Calculated properties

formula; system; functional; remark; result
clean (100) surface of TiN; "H2 adsorbed on a full inhibitor layer of ethanethiol (bound by EtSH → C2H5S* + ½ H2; 5.0 per nm²), 1.78 nm² surface unit cell"; r2SCAN+rVV10; -; "change in the cell's dipole moment on adsorption (positive if its positive end points outward) -0.01 e Å; change in work function upon adsorption 0.00 eV; shift in the adsorption energy due to zero-point vibrations 0.15 eV; ΔS_ads (harmonic, 250 °C, 1 bar) -115 J/(mol K)"
bare W(110); "reaction [C6H12BO2]* + HfCl4 → Cl* + [C6H12BO2]HfCl3* at a full inhibitor layer of pinacolborane (bound by HBpin → BC6H12O2* + ½ H2; 2.7 per nm²), 1.48 nm² cell"; r2SCAN+rVV10; -; "TS bond length of the reacting Hf–B pair 2.70 Å; TS bond length of the reacting Hf–Cl pair 2.62 Å; TS bond length of the reacting Cl–W pair 2.94 Å"
disordered RuO2 layer on Ru(0001), with 3.8 OH per nm² (a model of ruthenium's native oxide), carrying the product of O-H* + MoOCl4 → O-MoOCl3* + HCl; reaction MoOCl3* + H2 → MoHOCl2* + HCl, 1.57 nm² surface unit cell; RPBE//r2SCAN+rVV10; "not checked against measurements; its electronic state is in doubt; one patch of a glass that a learned potential made"; "activation energy Ea referenced to the adsorbed state 1.03 eV; apparent activation energy relative to the separated reactants 1.13 eV; adsorbed-product state energy with respect to the isolated reactants 0.93 eV; energy of the separated products relative to the separated reactants 0.80 eV; energy cost of desorbing the volatile by-product -0.12 eV"
clean Mo(110) surface; "H2 adsorbed on a full inhibitor layer of iodoethane (bound by EtI → C2H5* + I*; 2.6 per nm²), 1.54 nm² surface unit cell"; rev-vdW-DF2//r2SCAN+rVV10; r2SCAN+rVV10 missed its lab check on layers' densities and losses; energy of molecular adsorption, with negative values meaning bound -0.06 eV